r²SCAN+D3(BJ) predicts that Ga3Al9O17N (P1) has a largest spin moment on one atom of 0.610 μB.
GGA-PBEsol predicts that GdBi2O4I (P4/mmm) has a largest spin moment on one atom of 6.777 μB.
PBE+U gives HfVO4 (hafnium vanadium oxide) (P2_1) a largest spin moment on one atom of 1.060 μB.
GGA-PBEsol predicts that Na2CuF4 (sodium copper fluoride) (P2_1/c) has a largest spin moment on one atom of 0.694 μB.